Computed values

Calculations on Fe2MnNi3 in P2/m (+3% (001) biaxial strain, out-of-plane dimension fixed) with MEAM (force field) yield a ΔE vs. the undeformed cell of 23.25 meV/atom and an average in-plane stress (tensile positive) of 9.908 GPa.
With PET-MAD-S 1.6 (machine-learned potential), we obtain for AlMo4W3 in P2 ([010]–[100] shear strain: +1.2%) a ΔE vs. the undeformed cell of 0.669 meV/atom and a shearing stress (τ) of 1.191 GPa.
Calculations on InAlN2 in Pmn21 (+3% biaxial strain in the (001) plane) with PET-MAD-S 1.6 (machine-learned potential) yield a ΔE vs. the undeformed cell of 23.43 meV/atom and an average in-plane stress (tensile positive) of 9.327 GPa.
Calculations on hcp copper in P6_3/mmc (biaxially strained by +0.8% in the (0001) plane) with GFN1-xTB (tight binding) yield a ΔE vs. the undeformed cell of 0.482 meV/atom and an average in-plane stress (tensile positive) of 0.887 GPa.